DFT results

At the GGA-PBEsol level, Mo2TcH (P-3m1) shows a magnetization M of 0.00 μ_B/atom.
At the r²SCAN level, SrPb2Sn (P4/mmm) shows a computed bandgap of 0.00 eV.